DFT results

When hexagonal Ti₂CdN (P6₃/mmc) (spin-orbit: if heavy) is calculated with r2SCAN, the ρ(300 K) for 8 nm × 8 nm wire (r2SCAN, SOC-corrected where applicable) is 33.2 uOhm cm. We ran r2SCAN on orthorhombic Sc₃ZnC (Imma) and found that its ρ(300 K) for 8 nm × 8 nm wire (r2SCAN, SOC-corrected where applicable) is 157.1 uOhm cm, its τ_Drude (300 K, r2SCAN, SOC-corrected where applicable) is 6.2 fs, its phonon-limited electrical resistivity at 77 K from the Ziman formula is 28.69 uOhm cm, its plasma energy ħω_p calculated with r2SCAN, including any SOC shift is 2.08 eV, its temperature coefficient of the phonon-limited resistivity at 300 K (r2SCAN, with any spin-orbit correction) is 0.379 % per K and its r2SCAN electrical resistivity anisotropy ratio (max/min, including any SOC correction) is 2.03. When cubic Ti₃CuAl₂N (Fd-3m) is calculated with r2SCAN, the ρ(300 K) for 8 nm × 8 nm wire (r2SCAN, SOC-corrected where applicable) is 218.1 uOhm cm, the Drude transport lifetime τtr at T = 300 K is 10.8 fs, the phonon-limited resistivity at 77 K from the Ziman formula (r2SCAN, including any spin-orbit correction) is 13.03 uOhm cm, the r2SCAN plasma frequency is 1.63 eV, the temperature coefficient of the phonon-limited resistivity at 300 K (r2SCAN, with any spin-orbit correction) is 0.423 % per K and the r2SCAN electrical resistivity anisotropy ratio (max/min, including any SOC correction) is 1.00. When orthorhombic LaCu₂Al₄Si (Pmm2) is calculated with r2SCAN, the ρ(300 K) for 8 nm × 8 nm wire (r2SCAN, SOC-corrected where applicable) is 28.4 uOhm cm, the τ_Drude (300 K, r2SCAN, SOC-corrected where applicable) is 18.8 fs, the phonon-limited resistivity at 77 K from the Ziman formula (r2SCAN, including any spin-orbit correction) is 2.08 uOhm cm, the plasma energy ħω_p calculated with r2SCAN, including any SOC shift is 4.16 eV, the relative temperature coefficient of the electron-phonon resistivity, d(ln ρ)/dT, at 300 K is 0.378 % per K and the r2SCAN electrical resistivity anisotropy ratio (max/min, including any SOC correction) is 6.40. When C54 TiGe₂ (Fddd) is calculated with r2SCAN, the ρ(300 K) for 8 nm × 8 nm wire (r2SCAN, SOC-corrected where applicable) is 28.2 uOhm cm, the τ_Drude (300 K, r2SCAN, SOC-corrected where applicable) is 14.0 fs, the phonon-limited resistivity at 77 K from the Ziman formula (r2SCAN, including any spin-orbit correction) is 1.73 uOhm cm, the plasma energy ħω_p calculated with r2SCAN, including any SOC shift is 5.02 eV, the temperature coefficient of the phonon-limited resistivity at 300 K (r2SCAN, with any spin-orbit correction) is 0.378 % per K and the r2SCAN electrical resistivity anisotropy ratio (max/min, including any SOC correction) is 1.19. When orthorhombic CuSi (Immm) is calculated with r2SCAN, the ρ(300 K) for 8 nm × 8 nm wire (r2SCAN, SOC-corrected where applicable) is 14.4 uOhm cm, the τ_Drude (300 K, r2SCAN, SOC-corrected where applicable) is 15.2 fs, the phonon-limited resistivity at 77 K from the Ziman formula (r2SCAN, including any spin-orbit correction) is 0.90 uOhm cm, the plasma energy ħω_p calculated with r2SCAN, including any SOC shift is 6.57 eV, the temperature coefficient of the phonon-limited resistivity at 300 K (r2SCAN, with any spin-orbit correction) is 0.395 % per K and the r2SCAN electrical resistivity anisotropy ratio (max/min, including any SOC correction) is 1.31. When tetragonal MgZr₃Pd₁₂ (P4/mmm) is calculated with r2SCAN, the ρ(300 K) for 8 nm × 8 nm wire (r2SCAN, SOC-corrected where applicable) is 18.3 uOhm cm, the Drude transport lifetime τtr at T = 300 K is 35.3 fs, the phonon-limited resistivity at 77 K from the Ziman formula (r2SCAN, including any spin-orbit correction) is 1.71 uOhm cm, the r2SCAN plasma frequency is 3.50 eV, the temperature coefficient of the phonon-limited resistivity at 300 K (r2SCAN, with any spin-orbit correction) is 0.362 % per K and the r2SCAN electrical resistivity anisotropy ratio (max/min, including any SOC correction) is 1.92. When Sr2Pd6As5 (I4/mmm) is calculated with r2SCAN, the ρ(300 K) for 8 nm × 8 nm wire (r2SCAN, SOC-corrected where applicable) is 62.3 uOhm cm, the τ_Drude (300 K, r2SCAN, SOC-corrected where applicable) is 5.1 fs, the phonon-limited resistivity at 77 K from the Ziman formula (r2SCAN, including any spin-orbit correction) is 11.16 uOhm cm, the plasma energy ħω_p calculated with r2SCAN, including any SOC shift is 4.31 eV, the temperature coefficient of the phonon-limited resistivity at 300 K (r2SCAN, with any spin-orbit correction) is 0.343 % per K and the r2SCAN electrical resistivity anisotropy ratio (max/min, including any SOC correction) is 1.12.